Crystal	Space group	Case	Functional	Remark	Reciprocal of the direction-averaged inverse hole effective mass [m_0]
β-quartz GeO2	P6222	-	DFT (PBEsol)	doubtful	3.425
tetragonal NaLaHf2O6	I-42m	-	r2SCAN meta-GGA	-	1.197
monoclinic TiSn4S10	C2/m	-	DFT-LDA	doubtful: the gap is so narrow that the bands may be inverted	0.425
monoclinic In3Ga5Se8	Cm	-	PBE+D3	-	0.172
rhombohedral InTe	R3m	two-dimensional (2D) nanosheet, N = 2 layers	r2SCAN meta-GGA	-	1.084
MgTiSnO5	Cmc21	-	DFT (PBE)	-	1.391
monoclinic YLuGe2O7	C2	-	r2SCAN meta-GGA	doubtful	2.265
WMo2S3Se3	Cm	-	optB88-vdW	-	0.768